## low-cristobalite SiO$_{2}$(101) carrying 4.9 single (Q³) SiOH groups per 100 Å², reaction Mg-O-H* + GaMe3 → Mg-O-GaMe2* + CH4 (next cycle's ligand exchange; following O-H* + MgCp2 → O-Mg(C5H5)* + CpH and then O-Mg(C5H5)* + H2O → O-Mg(OH)* + CpH; the grafted Mg is bonded to two O and one OH of the surface), 1.63 nm² cell
r2SCAN+rVV10 results
remark: the starting surface has a lower form
highest occupied level of the slab relative to the vacuum level before the reaction: -7.20 eV
E$_{LUMO}$ of the slab vs. vacuum (before the step): -1.58 eV
change in outward dipole moment per cell from the initial surface to the transition state: -0.06 e Å

## Si(100)-(2×1), with one Br on each dimer atom, etch step (*Si)2(*SiBr)SiBr + F2(g) → (*Si)2SiBrF + *SiBrF (F2 breaking the Si-Si dimer bond), 1.18 nm² cell
r2SCAN+rVV10 results
remark: its k-points omit Γ, so the gap may be too wide
highest occupied level of the slab relative to the vacuum level before reaction: -5.95 eV
energy of the lowest unoccupied state of the initial slab, referenced to vacuum: -4.47 eV
slab HOMO energy vs. vacuum after reaction, with any gas-phase product removed: -5.94 eV
vacuum-aligned lowest unoccupied level of the product slab, free of gaseous products: -4.35 eV

## hydrogen-passivated Ge(100)-2×1 surface with one hydrogen atom on each dimer atom, etch step (*Ge)2(*GeH)Ge• + CHF3(g) → (*Ge)2(*GeH)GeF + CHF2(g) (the dangling bond taking F from CHF3), 1.28 nm² cell
r2SCAN+rVV10 results
remark: its k-points omit Γ, so the gap may be too wide
highest occupied level of the slab relative to the vacuum level before reaction: -4.93 eV
energy of the lowest unoccupied state of the initial slab, referenced to vacuum: -4.18 eV
slab HOMO energy vs. vacuum after reaction, with any gas-phase product removed: -5.22 eV